Simulation summary

(100)-oriented SrCuCrAs2 surface (space group #119), 8.0 Å thin film by HSE06 hybrid DFT → work function Φ 4.20 eV